Calculated properties

ScAl₃ [No. 221], vacancy-assisted antimony migration, Al-site species + V_Al pair, chemical-potential range cut off by elemental precipitation or spontaneous vacancies, stability against other compounds not imposed
functional: r²SCAN
remark: this method missed its lab check; diffusion in real samples may be far faster
activation energy of diffusion with equilibrium vacancies (Al-rich): 2.23 eV
activation energy of diffusion with equilibrium vacancies (Sc-rich): 1.58 eV

non-crystalline As₂Se₃, reaction Se-Se + H2O → Se-OH + H-Se of one molecule with one Se-Se bond, at a single 2.36 Å bond chosen to give a low transition state, with the attacked Se bonded to 1 Se and 1 As and the departing Se bonded to 1 Se and 1 As at 99° to the bond
functional: transition-state theory on r2SCAN+rVV10
remark: not checked against measurements; a learned potential made the glass; a higher saddle may lie on the way; no tunnelling or back reaction
log10 of the prefactor in s⁻¹ (including the zero-point term, 900 °C): 11.9

α-Al₂O₃ [No. 167], gold interstitial defect, charge 0, spin 1/2, about C1 symmetry, nucleus: Al with 5 O at 1.77 to 2.10 Å, 2.41 Å from the atom with the most spin
functional: PBEsol on HSE06 geometries
remark: this charge is never the stable one
quadrupole coupling eQVzz/h of ²⁷Al: -6.68 MHz
net spin on the atom (in its Voronoi cell): 0.038 electrons

MoN [No. 62], nitrogen-site zinc
functional: r²SCAN
remark: not checked against measurements; the perfect host can distort, which makes this less sure
solution energy (against bulk Zn and N2): 5.68 eV

CH₃N(CH₃)CH₂CH₂NCH₃* → CH₃N(CH₃)CH₂CH₂NCH₂* + H* on the Al-terminated Ni₂Al₃(101̄1) surface
functional: optB88-vdW//rev-vdW-DF2
remark: the same calculation in rev-vdW-DF2 missed its lab check; the barrier may be too low, as DFT didn't follow the whole path
activation barrier from the adsorbed reactant: 1.04 eV

borosilicate glass with four B to 15 Si (modelled as Si30B8O72), one He atom, at one cell's lowest site, centred 3.18 Å from the nearest atom of the undisturbed glass, closest contact He to O 3.19 Å
functional: rev-vdW-DF2 on r2SCAN+rVV10 geometries
remark: not checked against measurements; the glass is a bond-switching model
solution energy (from the free gas, negative if bound): -0.07 eV

molecular O₂ at an interstitial site in a-In-Zn-O (In:Zn atomic ratio 1:5)
functional: HSE06 (relaxed in HSE06)
remark: a learned potential made the glass; not checked against measurements, and a related check on crystals missed
standard deviation over sites beside voids of the transition level (0/-2): 0.25 eV
standard deviation over sites beside voids of the transition level (0/-1): 0.28 eV

MnCl₂ surface with (101̄4) orientation, reaction Mn* + 2 Cl* + 2 H2(g) → Mn vacancy + MnH2(g) + 2 HCl(g) at a top Mn atom (originally bonded to 5 Cl), simulation cell with a 1.58 nm² cross-section parallel to the surface
functional: r2SCAN+rVV10
remark: this method missed its lab check on which materials etch
overall reaction energy per atom removed: 6.53 eV

gaseous AgCl(PMe3), name: chloro(trimethylphosphine)silver
functional: CCSD(T)//ωB97X-D3(BJ)
remark: not checked against measurements; the ion is at best metastable; a dipole-bound anion wouldn't show in this basis
adiabatic electron affinity: -0.12 eV

short-circuited IrAl(110)/wurtzite ZnO(0001)/IrAl(110) capacitor, idealized single-domain stack with sharp interfaces, film of 8 cation planes, its in-plane lattice imposed on IrAl (CsCl prototype)
functional: r2SCAN+rVV10
remark: not checked against measurements
lower principal strain of the electrode to fit the film (positive if tensile): -6.5 %
higher principal strain of the electrode to fit the film (positive if tensile): -4.6 %

cubic rocksalt (B1) AlN with magnesium and tungsten substituting 6.25% and 2.08% of the cations, respectively, zero stress, one Al₄₄Mg₃WN₄₈ special quasirandom structure (SQS)
functional: r2SCAN+rVV10
remark: this method missed its lab check
energy relative to the wurtzite phase: 243.1 meV per formula unit

Si-O bond scission at a SiF-O vertex of a Si₄O₆ cage with H at all other vertices, by H₃PO₄ in aqueous solution (SiO₂ cluster model), associative pathway, 3 additional explicit waters, etchant concentration 1 mol/L
functional: ωB97M-V/C-PCM//B3LYP-D4
remark: this method missed its lab check
Gibbs energy of the first intermediate relative to the separated reactants (adduct, 25 °C): 16.1 kJ/mol

the aqueous cleavage of the Si-Si bond of Si(SiH3)(OH)2-SiH3 (a cluster model of silicon) by water, 2 further explicit waters, in pure water, direct path with no adduct
functional: LC-ωPBE-D3(BJ)/SMD//B3LYP-D4
remark: this method missed its lab check; the change with temperature is unreliable; a lower path may exist
log10 of the Eyring rate per bond in s⁻¹ (80 °C, in pure water): -4.9
log10 of the Eyring rate per bond in s⁻¹ (160 °C, in pure water): -3.0

gaseous CuH(acac), name: (acetylacetonato)hydridocopper
functional: G0W0@ωB97X-D3(BJ)//ωB97X-D3(BJ)
remark: not checked against measurements
binding energy of occupied level 13 (counted from the highest, with levels of like energy grouped): 12.8 eV
binding energy of occupied level 14 (counted from the highest, with levels of like energy grouped): 13.0 eV
binding energy of occupied level 15 (counted from the highest, with levels of like energy grouped): 13.0 eV
binding energy of occupied level 16 (counted from the highest, with levels of like energy grouped): 13.2 eV
binding energy of occupied level 17 (counted from the highest, with levels of like energy grouped): 13.5 eV
binding energy of occupied level 18 (counted from the highest, with levels of like energy grouped): 13.6 eV

Si-terminated C49-TiSi₂(021) with subsurface interstitial C, axes a < c < b, 1.2 C atoms/nm², most stable site 2.37 to 4.73 Å deep
functional: rev-vdW-DF2
remark: the real surface would probably be partly covered by its own adatoms
height of C above the clean surface's top atoms: -4.25 Å
distance from C to the nearest Si: 1.89 Å
distance from C to the nearest Ti: 1.99 Å
Bader charge of C: -2.36 e

interstitially incorporated K in amorphous HfSiO₄, charge state +1, averaged over cells
functional: r²SCAN
remark: a learned potential made the glass
Bader charge of K (at the transition state of migration): 0.84 e
net spin moment (at the transition state of migration): 0.0 μB
distance from K to its nearest atom (at the transition state of migration): 2.37 Å
strain energy of the glass (at the transition state of migration): 1.25 eV

diamond cubic Si [Fd-3m], Sn on Si's site next to Zn on Si's site, net spin 1 μB at charge -1 and 0 μB at charge -2
functional: HSE
remark: such values missed their lab check
emission width at 0 K (hole capture at charge -2): 0.13 eV

ordered Hf₀.₅Zr₀.₅O₂ [No. 4], gold interstitial defect, chemically ordered alloy
functional: r2SCAN with HSE06 band edges
remark: a lower state may be missing; spin-orbit coupling matters here, and is left out; less sure for a partly filled d or f shell; the carriers may be the host's own; an unsure finite-size correction; a charge may not be stable; the host's gap may be too narrow
transition level above valence band (+4/+3): 0.41 eV
transition level below conduction band (+4/+3): 5.30 eV

amorphous InGaZnO4 with 6.9 OH per nm², band of the bend of OH bonded to Ga and In (the lower in wavenumber of 2 such; one mode per cell) at the reacting site after the step O-H* + O-Si(SiCl3)Cl2* → (O)2Si(SiCl3)Cl* + HCl (earlier: Si2Cl6 binds at O-H and loses Cl as HCl; SiCl3 = trichlorosilyl), 1.2 nm² cell
functional: r2SCAN+rVV10
remark: such values missed their lab check in r2SCAN+rVV10; one small patch, and a learned potential made the glass; the product may have lower forms; less sure, as it couples to atoms that were held
harmonic wavenumber: 485 cm-1

Ag_Ti in Ti₅Si₃(0001) (Si/Ti-terminated, site depth 0.2 Å)
functional: r2SCAN+rVV10 on rescaled rev-vdW-DF2 geometries
remark: the same calculation in rev-vdW-DF2 missed its lab check on pure metals; the slab may have a lower magnetic state
substitution energy (Ag taken from solid Ag, Ti returned to solid Ti): 0.71 eV

the reaction Al(Me-amd)(C2H5)* → Al(Me-amd)* + C2H5* on Al/Ru-terminated RuAl(110), Me-amd: N,N'-dimethylacetamidinate
functional: harmonic transition-state theory on rev-vdW-DF2
remark: this method missed its lab check on barriers
log10 of the forward rate constant in s⁻¹ (200 °C): 11.3
log10 of the forward rate constant in s⁻¹ (300 °C): 11.7
log10 of the forward rate constant in s⁻¹ (400 °C): 11.9
log10 of the backward rate constant in s⁻¹ (300 °C, per site at unit coverages): 9.9

ZrSi2 [Cmcm], Os migration by the interstitial mechanism, axes c < a < b
functional: optB86b-vdW on r2SCAN geometries
remark: not checked against measurements
migration barrier (along [100]): 3.65 eV
upper bound on the migration barrier (within the (010) plane): 3.69 eV
upper bound on the migration barrier (in all three dimensions): 5.92 eV
solution energy at the highest saddle (against bulk Os): 3.61 eV

gas-phase dissociative ionization e⁻ + Ni(OH)(dmap) → Ni(dmap)⁺ + OH + 2 e⁻, dmap: 1-dimethylamino-2-propoxo
functional: ωB97M-V//ωB97X-D3(BJ)
remark: not checked against measurements
thermochemical threshold energy at 0 K: 10.56 eV

boundary diffusion of Si in hcp Ru along the (101̄3)[12̄10] symmetric tilt boundary
functional: r²SCAN
remark: this method missed its lab check
migration barrier of the pair of substitutional Si and a vacancy on Ru sites (along [1-210]): 1.27 eV
migration barrier of the pair of substitutional Si and a vacancy on Ru sites (along [30-3-2]): 2.68 eV
migration barrier of the Si interstitial or interstitialcy (along [1-210]): 2.86 eV
migration barrier of the Si interstitial or interstitialcy (along [30-3-2]): 3.93 eV